sodium chloride, (001) facet, 11.2 Å film
functional: DFT (PBE)
E_vac − E_VBM: 6.72 eV
expt.: NaCl (Fm-3m): ionisation energy = 9 eV

tantalum pentoxide [Pmmn], (010) facet, 19.7 Å film
functional: DFT (PBE)
E_vac − E_VBM: 5.59 eV

NaLiNb2Br12 [Pc], sheet, 2 layers
functional: PBE+D3(BJ)
remark: doubtful
E_vac − E_VBM: 6.60 eV

Na2LiRh3O6 [C2/m], (010) surface, 9.4 Å film
functional: DFT (r2SCAN)
E_vac − E_VBM: 3.63 eV